PBE run on orthorhombic YAlF6 (Imma) finished: magnetic moment per atom = 0.00 Bohr magnetons per atom
r2SCAN+rVV10 run on orthorhombic potassium germanium bromide (Imma) finished: magnetic moment per atom = 0.00 Bohr magnetons per atom
r²SCAN run on cubic Ne2LuInF6 (Fm-3m) finished: magnetic moment per atom = 0.00 Bohr magnetons per atom
r2SCAN+rVV10 run on tetragonal LaAuSb2 (P4/nmm) finished: magnetic moment per atom = 0.00 Bohr magnetons per atom
r2SCAN+rVV10 run on tetragonal Tl2TiBr6 (I4/m) finished: magnetic moment per atom = 0.00 Bohr magnetons per atom
r²SCAN run on orthorhombic ZrCuZn (Imma) finished: magnetic moment per atom = 0.43 Bohr magnetons per atom
r2SCAN+U run on Cs2MnVF6 (Pmma) finished: magnetic moment per atom = 0.00 Bohr magnetons per atom
r²SCAN run on orthorhombic CaSi2CN2 (Cmc2_1) finished: magnetic moment per atom = 0.00 Bohr magnetons per atom
r²SCAN run on trigonal Na5LiO3 (P-3m1) finished: magnetic moment per atom = 0.00 Bohr magnetons per atom
PBE+D3 run on NH4P (P-1) finished: magnetic moment per atom = 0.00 Bohr magnetons per atom
r²SCAN run on orthorhombic LaPdSn2 (Cmcm) finished: magnetic moment per atom = 0.00 Bohr magnetons per atom
r2SCAN+D4 run on triclinic C5H7S2Br (P-1) finished: magnetic moment per atom = 0.00 Bohr magnetons per atom
r2SCAN+U+rVV10 run on Tl3CrBrCl4 (C2/c) finished: magnetic moment per atom = 0.00 Bohr magnetons per atom
r²SCAN run on BaSrFe4O8 (P31m) finished: magnetic moment per atom = 0.00 Bohr magnetons per atom
r²SCAN run on monoclinic Li2AgBiO4 (C2/c) finished: magnetic moment per atom = 0.00 Bohr magnetons per atom
r²SCAN run on tetragonal MnTiO4 (I4_1md) finished: magnetic moment per atom = 0.00 Bohr magnetons per atom
r2SCAN+D4 run on triclinic silicon diiodide (P-1) finished: magnetic moment per atom = 0.00 Bohr magnetons per atom
r2SCAN+U run on cubic NaTl2CeF6 (Fm-3m) (remark: the magnetic order is undecided) finished: magnetic moment per atom = 0.10 Bohr magnetons per atom
r²SCAN run on Na3BAs2 (Ibam) finished: magnetic moment per atom = 0.00 Bohr magnetons per atom
r²SCAN run on tetragonal HgP2N4 (I-4) finished: magnetic moment per atom = 0.00 Bohr magnetons per atom
r2SCAN+rVV10 run on cubic Cs2MnCl6 (Fm-3m) finished: magnetic moment per atom = 0.00 Bohr magnetons per atom
PBE run on cristobalite-like boron arsenate finished: magnetic moment per atom = 0.00 Bohr magnetons per atom
r2SCAN+rVV10 run on tetragonal Na2ZnGeSe4 (I-4) finished: magnetic moment per atom = 0.00 Bohr magnetons per atom
r2SCAN+D4 run on Cd(OH)2·H2O (Cm) finished: magnetic moment per atom = 0.00 Bohr magnetons per atom